Computed values

compound	symmetry	case	method	remark	result
amorphous In-Ga-Zn oxide (In:Ga:Zn = 10:1:1)	-	In atom (with a share of the trapped electrons; neighbours O at 2.06, 2.15, 2.30 and 2.40 Å; H at 1.75 Å; nearest metal Ga at 3.24 Å; 1.75 Å from the defect) at an O vacancy holding one H (charge -1; as H on metal; the missing O was bonded to 3 In; nearest metals Ga at 1.6 Å, In at 2.1 Å, In at 2.1 Å, In at 2.2 Å and In at 3.9 Å)	r2SCAN ΔSCF	not checked against measurements; a learned potential made the glass; it may ionize in a larger cell; metals trap two of the electrons, and in HSE06 such forms are almost never as stable as charge +1; without the cell's charged background, about 0.2 eV higher per unit of positive charge	core-level In 3d binding-energy shift (relative to its element's mean in the defect-free film) -0.03 eV
reaction [Ni(NH3)3(H2O)3]²⁺ ⇌ [Ni(NH3)3(OH)(H2O)2]⁺ + H⁺ in aqueous solution	-	-	LC-ωPBE-D3(BJ)/SMD//B3LYP-D4 with no outer waters and a literature proton hydration energy	the same calculation in ωB97M-V/SMD missed its lab check; the method's mean absolute error on like measurements is 4.1 log units	pKa at 25 °C 15.2
a-InGaZnO (In:Ga:Zn = 1:2:1)	-	O atom (bonded to 3 In and 1 Ga; 3.81 Å from the defect) at interstitial H (charge +1; as a hydroxyl; nearest metals Zn at 2.5 Å, Zn at 2.5 Å, Zn at 2.5 Å, Ga at 3.2 Å and Ga at 3.2 Å)	LAK on r2SCAN geometries	such values missed their lab check; a learned potential made the glass	quadrupole coupling C_Q of ¹⁷O -2.82 MHz
addition reaction MoOCl4 + SiH2Cl2 → Mo(SiH2ClO)Cl5 in the gas phase	-	-	transition-state theory with Eckart tunneling on PBE0-D3(BJ)//ωB97X-D3(BJ)	not checked against measurements; may be far slower at low pressure	log10 of the rate constant in cm³ molecule⁻¹ s⁻¹ (100 °C, high-pressure limit) -29.5; log10 of the rate constant in cm³ molecule⁻¹ s⁻¹ (200 °C, high-pressure limit) -26.5; log10 of the rate constant in cm³ molecule⁻¹ s⁻¹ (300 °C, high-pressure limit) -24.5; log10 of the rate constant in cm³ molecule⁻¹ s⁻¹ (400 °C, high-pressure limit) -23.0
a-InGaZnO (In:Ga:Zn = 2:1:3)	-	O atom (neighbours Ga at 1.90 Å (which has 5 O), In at 2.04 Å (5 O), In at 2.15 Å (6 O), Zn at 2.36 Å (4 O); 2.34 Å from the defect) at interstitial H (charge -1; as H on metal; nearest metals Zn at 1.6 Å, Zn at 1.7 Å, In at 2.9 Å, In at 3.1 Å and Zn at 3.3 Å)	HSE06 ΔSCF on r2SCAN geometries	not checked against measurements; a learned potential made the glass; usually not the lowest form at this charge; without the cell's charged background, about 0.2 eV higher per unit of positive charge	core-level O 1s binding-energy shift (relative to its element's mean in the defect-free film) -0.08 eV
the gas-phase reaction SnCl2(NH2Me) → SnCl2 + MeNH2	-	-	a collision-limit estimate on ωB97M(2)//PBE0-D3(BJ)	not checked against measurements	log10 of an upper bound on the high-pressure rate constant in s⁻¹ (200 °C) 6.2; log10 of an upper bound on the high-pressure rate constant in s⁻¹ (300 °C) 8.2; log10 of an upper bound on the high-pressure rate constant in s⁻¹ (400 °C) 9.6
an extra Sn atom in amorphous sp²-bonded BN	-	Fermi level at mid-gap	DD-PBE0 on r2SCAN geometries	not checked against measurements; the glass is a bond-switching model; no lower charge was tried; this method may prefer other sites	most stable charge state 2 e
MgAl2O4 spinel	Fd-3m	B on O's site	hybrid DFT (HSE06)	the host's gap may be too narrow	transition level above valence band (+3/+2) 3.84 eV; transition level below conduction band (+3/+2) 3.34 eV; transition level above valence band (0/-1) 5.33 eV; transition level below conduction band (0/-1) 1.85 eV; transition level above valence band (-1/-2) 6.12 eV; transition level below conduction band (-1/-2) 1.06 eV
reaction Ru(Me-amd)(CO)2* → Ru(CO)2* + Me-amd* on Ru(0001)	-	Me-amd: N,N'-dimethylacetamidinate	optB88-vdW//rev-vdW-DF2	the same calculation in rev-vdW-DF2 missed its lab check; DFT didn't follow the whole path	activation barrier from the adsorbed reactant 1.10 eV
amorphous In-Ga-Zn oxide (In:Ga:Zn = 4:1:1)	-	In atom (with a share of the trapped electrons; neighbours O at 2.15, 2.15, 2.22 and 2.30 Å; nearest metal In at 2.98 Å; 1.91 Å from the defect) at an O vacancy (charge 0; the missing O was bonded to 4 In; nearest metals In at 1.7 Å, In at 1.9 Å, In at 2.4 Å, In at 2.7 Å and In at 3.5 Å)	HSE06 ΔSCF on r2SCAN geometries	not checked against measurements; a learned potential made the glass	core-level In 3d binding-energy shift (relative to its element's mean in the defect-free film) -0.28 eV
TiI4 adsorbed on Si-terminated TiSi(210) (axes b < c < a)	-	-	rev-vdW-DF2	this method missed its lab check on binding energies	harmonic free energy of adsorption at 10 Pa (200 °C) -1.73 eV; harmonic free energy of adsorption at 10 Pa (300 °C) -1.45 eV; harmonic free energy of adsorption at 10 Pa (400 °C) -1.18 eV
Al0.75Sc0.25N with 12.5% cation-site Ge doping compensated by 4.17% cation-site vacancies in the layered-hexagonal (h-BN-type) phase, layers held planar	-	zero pressure, one Al28Sc12Ge6N48 SQS	r2SCAN+rVV10	not checked against measurements	lattice constant a 3.400 Å; lattice constant c 4.297 Å
RuHCl3* + H* → RuCl3* + H2* on Al-terminated RuAl(100)	-	-	optB88-vdW//rev-vdW-DF2	the same calculation in rev-vdW-DF2 missed its lab check; a stray imaginary mode, so a lower structure may lie near; a lower minimum lies just before the saddle; no saddle was found on the path	energy of the proposed path's top above the separately adsorbed reactants 1.20 eV
InGaZnO4	P2/m, no. 10	Zn-Si pair (Zn_Ga–Si_Ga), Ga and Zn ordered in rows, charge +1, spin 1/2, about C1 symmetry, nucleus: Ga with 5 O at 1.85 to 2.14 Å, 1.94 Å from the atom with the most spin	PBEsol on HSE06 geometries	-	quadrupole coupling eQVzz/h of ⁶⁹Ga 11.6 MHz; net spin on the atom (in its Voronoi cell) -0.005 electrons
one Ru atom on free-standing monolayer 1T-SnS2 with one S vacancy in the upper face	-	-	RPBE on r2SCAN+rVV10 geometries	not checked against measurements; from below, a trap on the path costs more to leave	barrier to pass through the sheet from where it lands (from above) 2.02 eV; barrier to pass through the sheet from where it lands (from below) 1.75 eV
ferroelectric orthorhombic HfO2	-	Si-Mg pair (Si_Hf–Mg_Hf), charge-state-specific ground-state geometry	DFT (r2SCAN)	its two charges lie on unlike sites or axes; not checked against measurements	transition level above valence band (-2/-3) 4.30 eV; pressure coefficient of the transition level's height above the valence band (-2/-3) 55 meV/GPa; pressure coefficient of the transition level's depth below the conduction band (-2/-3) -44 meV/GPa